Calculated properties

Q: What does PBEsol ΔSCF on r2SCAN geometries give for O_i in MgO (charge 0, atom: O with 6 Mg at 2.05 to 2.17 Å and 1 O at 2.53 Å, 3.7 Å from the defect) (remark: such values missed their lab check)?
A: The binding-energy shift of the O 1s photoemission peak from its position in the defect-free material is -0.22 eV.

Q: What does r2SCAN + SOC give for Sr3Al2Sn2 (space group Immm) (r2SCAN structure, axes a < b < c)?
A: The G/A (ballistic) across (111) is 0.202 ×10¹⁵ S/m².